Computed values

CdHgZnSe3 [P3m1] by PBEsol (remark: doubtful) → Hill shear modulus 16.47 GPa, Young's modulus (Voigt–Reuss–Hill average) 44.91 GPa, second-order elastic constant C11 78.11 GPa, second-order elastic constant C12 43.74 GPa, second-order elastic constant C13 38.92 GPa, second-order elastic constant C33 94.41 GPa
Ni2CoMn [Pmmm, no. 47], -1.6% uniaxial strain along [100] by MEAM (force field) → average volume per atom 11.2 Å^3/atom
Hf2ZrNbO8 [Amm2] by vdW-DF-cx (remark: doubtful) → density of states within about 0.4 eV of the Fermi energy 0.305 states/eV per atom
Al3Ga3N4As2 [Cm, no. 8] by PBE → distance from aluminum to the closest atom in its first coordination shell 2.025 Å, maximum first-shell Al–neighbour separation r_max 2.072 Å
Zr2Pb3O7 [I4/mmm, no. 139] by PBE → calculated smallest direct gap 2.109 eV
wurtzite SiGe [P6_3mc, no. 186], +1% biaxial strain in the (0001) plane by HSE06 → calculated bandgap 0.94 eV; vs experiment: Si0.5Ge0.5 (alloy, amorphous): optical gap 1.45 eV (film, hydrogenated a-Si,Ge:H, about 50 at.% Ge, glow discharge, Tauc plot)
ScAg2 [P6/mmm], at 3 GPa by PBEsol → lowest zone-center optical phonon frequency (negative if imaginary) 31.53 1/cm
Ni3Sb [P6_3/mmc, no. 194] by r2SCAN (remark: without LO-TO splitting) → highest phonon wavenumber at q = 0 (without LO–TO splitting) 260 1/cm